{"formula": "Nb15Co", "sg": "Cmmm", "case": "-1.6% uniaxial strain along [010]", "xc": "DFT-r2SCAN", "unit-cell edge length a [Å]": 6.532, "lattice parameter b [Å]": 9.217, "cell length c [Å]": 9.270, "calculated density [g/cc]": 8.643, "mean nearest-neighbor separation [Å]": 2.794, "smallest first-neighbour distance of niobium [Å]": 2.754}